With HSE06, we obtain for rhombohedral CNbTi (11-20) [R3m, no. 160] (4.6 Å thin film) (remark: doubtful: the k-mesh, or the interpolation on it, may be too coarse) a DOS within ~0.2 eV of EF of 0.543 states/eV per atom.
Calculations on a sheet of Ta2AgF12 [P-1] (2 layers) with SOGGA yield a DOS within ~0.2 eV of EF of 0.375 states/eV per atom.
With PBEsol, we obtain for a slab cut parallel to the (001) plane of AlCu2 (t_film ≈ 8 Å, surface ∥ parent {0001}_hex, Ti replacing the outermost Al) a DOS within ~0.2 eV of EF of 0.520 states/eV per atom.
Calculations on hexagonal NSnTi2 [P6_3/mmc, no. 194] with r2SCAN+SOC yield a DOS within ~0.2 eV of EF of 0.718 states/eV per atom.
Calculations on orthorhombic NSiZr3 [Cmcm, no. 63] with LDA yield a DOS within ~0.2 eV of EF of 0.480 states/eV per atom.
With PBEsol, we obtain for a (001) film of Zn3In (about 8 Å thick, with Pb for the outermost In) (remark: doubtful) a DOS within ~0.2 eV of EF of 0.205 states/eV per atom.
Calculations on the (10-11) surface of Rh2Pd3 [R-3m] (9.4 Å film) with mBEEF yield a DOS within ~0.2 eV of EF of 1.499 states/eV per atom.
Calculations on monoclinic AlAuCaMg (001) [C2/m, no. 12] (15.1 Å thin film) with r2SCAN yield a DOS within ~0.2 eV of EF of 0.439 states/eV per atom.
With rev-vdW-DF2, we obtain for rhombohedral Ag2AlY4Zn (10-10) [R-3m, no. 166] (7.3 Å thin film) a DOS within ~0.2 eV of EF of 1.065 states/eV per atom.
With r2SCAN+SOC, we obtain for tetragonal Ga3RhSc4 (110) [P4/mmm, no. 123] (11.6 Å thin film) (remark: doubtful) a DOS within ~0.2 eV of EF of 0.618 states/eV per atom.
Calculations on the (110) surface of TiNi2Ga [P4/mmm] (8.5 Å film) with r2SCAN yield a DOS within ~0.2 eV of EF of 0.719 states/eV per atom.
Calculations on Mg2LaPt [Cmcm] with mBEEF yield a DOS within ~0.2 eV of EF of 0.545 states/eV per atom.
Calculations on tetragonal Au8V (001) [I4/mmm, no. 139] (6.0 Å thin film) with HSE12s (remark: not the ground state) yield a DOS within ~0.2 eV of EF of 0.337 states/eV per atom, a spin polarisation near the Fermi level of 4.29 % and a maximum local spin moment of 2.713 μB.
Calculations on the (11-20) surface of CdSn2As2 [R-3m] (8.1 Å film) with r2SCAN yield a DOS within ~0.2 eV of EF of 0.227 states/eV per atom.
With PBEsol, we obtain for tetragonal AgAl2Ti (110) [P4mm, no. 99] (6.3 Å thin film) a DOS within ~0.2 eV of EF of 0.752 states/eV per atom.
Calculations on full-Heusler HfNi2Sn [Fm-3m] with PBEsol yield a DOS within ~0.2 eV of EF of 0.527 states/eV per atom and an average vF of 3.990 10⁵ m/s.